DFT results

transition state of the gas-phase protolysis WO2Cl2 + HN(CH3)2 → WO2(N(CH3)2)Cl + HCl, via the spin-singlet route by ωB97X-D3(BJ) -> length of the developing hydrogen–chlorine bond 1.41 angstrom, Mayer bond order of the incipient H···Cl bond 0.72
RuCl4·HN(CH3)2 adduct preceding gas-phase protolysis to Ru(N(CH3)2)Cl3 and HCl, total electron spin 0 by ωB97X-D3(BJ) (remark: spin-contaminated) -> separation of the hydrogen and chlorine atoms between which the reaction forms a bond 2.81 angstrom, H-Cl Mayer bond order (bond formed by the reaction) 0.00
TS of the protolysis MoO2Cl2(g) + CH3CH2OH(g) → MoO2(CH3CH2O)Cl(g) + HCl(g), via the spin-singlet route by ωB97X-D3(BJ) -> length of the developing hydrogen–chlorine bond 1.47 angstrom, Mayer bond order of the incipient H···Cl bond 0.62